[LAK on r²SCAN geometries] amorphous multicomponent oxide with In, Ga and Zn cations in a mole ratio of 2:1:1, Ga atom (with a share of the trapped electrons; neighbours O at 1.82, 1.94 and 2.02 Å; nearest metal Zn at 2.34 Å; 2.41 Å from the defect) at interstitial H (charge -1; as a hydroxyl; nearest metals Ga at 2.4 Å, In at 2.7 Å, In at 2.7 Å, In at 2.8 Å and In at 2.8 Å) (remark: such values missed their lab check; a learned potential made the glass; metals trap two of the electrons, and in HSE06 such forms are almost never as stable as charge +1): ⁷¹Ga NMR quadrupolar coupling parameter C_Q = -35.8 MHz, η_Q = 0.45